1. cobalt (0001) surface, bare before adsorption, with 4.8 × 10¹⁴ H atoms/cm² adsorbed, simulation cell with a 0.63 nm² cross-section parallel to the surface: r²SCAN+rVV10 (remark: from a provisional projection) avg. ICOHP (Co–Co back bonds, intact), before modification, surface Co binding 1 added H -1.26 eV, average back-bond ICOHP to Co after surface modification (unbroken bonds, surface Co with 1 added H) -1.19 eV